Computed values

* hexagonal As2 In4 Se3 (space group P$\bar{6}$m2): r2SCAN+rVV10 formation enthalpy -0.45 eV atom⁻¹
* hexagonal Ta8 Zn11 (space group P$\bar{6}$m2), spin-paired calculation: r2SCAN meta-GGA formation enthalpy -0.15 eV atom⁻¹
* hexagonal Mn2 O5 Sn2 (space group P6$_{3}$/mmc): r2SCAN+U+rVV10 formation enthalpy -1.58 eV atom⁻¹
* trigonal Au2 Ba2 Bi1 Cs1 (space group P$\bar{3}$m1): r2SCAN+rVV10 formation enthalpy -0.75 eV atom⁻¹